Calculated properties

r²SCAN+rVV10 gives the reaction SiH2Cl2(g) → SiHCl2* + H* (dissociative adsorption; SiHCl2 goes to the Sb atom and H to the Si atom) at the two atoms of one dimer (bare Si and bare Sb) on unpassivated, adsorbate-free Si(001) surface, 2×1 (in-plane supercell area 2.36 nm²) (remark: a bare dimer is flat rather than buckled in some state) a ZPE shift of the initial-state adsorption energy (before reaction) of 0.01 eV.
r²SCAN+rVV10 predicts that the reaction Cl(g) + H* → HCl(g) (abstraction by a radical) at a surface C atom on H-covered diamond(001)-2×1 (in-plane supercell area 1.01 nm²) has a ZPE shift of the initial-state adsorption energy (before reaction) of -0.01 eV and a zero-point vibrational contribution to the energy of reaction, from isolated reactants to isolated products of -0.16 eV.
r²SCAN+rVV10 gives the ligand transfer F* + TiCl4 → Cl* + TiFCl3, which hands Cl to a top Sc atom (originally bonded to 5 F; already with 1 Cl in place of as many F) on ScF3(100) at its fivefold site (1.62 nm² cell) a zero-point energy change upon adsorption prior to reaction of 0.03 eV.
r²SCAN+rVV10 predicts that the etch step (*Ge)2(*SiH)Ge• + Cl2(g) → (*Ge)2(*SiH)GeCl + Cl(g) (the dangling bond taking Cl from Cl2) on Si0.5Ge0.5(100)-(2×1), with one H on each dimer atom (1.22 nm² cell) (remark: one random arrangement of the alloy; without the halogen atom's spin-orbit coupling) has a zero-point energy term in the adsorption energy of the pre-reaction complex of 0.01 eV.
r²SCAN+rVV10 gives the etch step (*N)2(*NH)SiF + HF(g) → (*N)2SiF2 + *NH2 (HF breaking the Si-N back bond (to *NH)) on amorphous Si3N4 with 4.3 NH2 and 4.3 NH per nm² (at the Si that starts bonded to F at 1.61, N at 1.70, N at 1.78 and N at 1.82 Å, whose 1.70 Å bond breaks, 1.16 nm² cell) (remark: a proton is already shared or passed in the adsorbed state; one patch of a glass that a learned potential made; one site of one small amorphous model; the surface is metastable, as it has a lower form) a zero-point energy term in the adsorption energy of the pre-reaction complex of 0.06 eV.
r²SCAN+rVV10 predicts that the reaction Mg-O-H* + Zr(NMe2)4 → Mg-O-Zr(NMe2)3* + HNMe2 (next cycle's ligand exchange; following O-H* + MgCp2 → O-Mg(C5H5)* + CpH and then O-Mg(C5H5)* + H2O → O-Mg(OH)* + CpH; the grafted Mg is bonded to two O and one OH of the surface) on (101) face of α-cristobalite (SiO₂) bearing 4.9 single silanols (≡Si–OH) per square nanometre (A_cell = 1.63 nm²) (remark: includes a rearrangement of the surface; the starting surface has a lower form) has a ZPE(adsorbed pre-reaction complex) − ZPE(separated reactants) of 0.04 eV.
r²SCAN+rVV10 gives the etch step (*Si)(*SiH)2SiBr + HBr(g) → (*Si)(*SiH)SiBr2 + *SiH2 (HBr breaking the Si-Si chain bond) on (110)-oriented silicon in which every top surface atom carries one H atom (A_cell = 1.25 nm²) a zero-point energy term in the adsorption energy of the pre-reaction complex of 0.03 eV and a zero-point vibrational energy (ZPVE) contribution to the reaction energy from isolated reactants to product of 0.07 eV.
r²SCAN+rVV10 gives the reaction N2H4 → NH2* + NH2* (dissociative adsorption) on bare Ti(0001) surface (in-plane supercell area 1.19 nm²) (remark: r2SCAN+rVV10's magnetism here may be an artefact) a ZPE shift of the initial-state adsorption energy (before reaction) of 0.06 eV and a zero-point correction to ΔE_rxn, from the separated reactants to the product of -0.15 eV.